{"compound": "AgTeCl6", "space_group": "Fm-3m, #225", "method": "r2SCAN-L", "density of electronic states g(E) within roughly 0.4 eV on either side of the Fermi level [states/eV per atom]": 0.158}